Simulation summary

Q: What does r²SCAN give for ZnCd3As4P4 (space group P1)?
A: The hole conductivity effective mass (directional harmonic mean) is 0.230 m0, the largest normal-mode wavenumber at the simulation cell's Brillouin-zone center is 372.3 cm⁻¹ and the CdAsP–ZnAsP mixing energy (I212121 endmembers as reference) is 5.193 meV per atom.

Q: What does OFR2 give for Y3O4I (space group P4/mmm, no. 123)?
A: The hole conductivity effective mass (directional harmonic mean) is 1.152 m0.